rev-vdW-DF2 predicts that CH3 adsorbed on CH2CHCH2-precovered Ru(0001) with 2.9 CH2CHCH2 per nm² (slab area 1.02 × 10⁻¹⁴ cm² per cell) has a minimum adsorbate–surface C–Ru distance of 2.27 angstrom and a C–H bond distance in the adsorbate of 1.12 angstrom.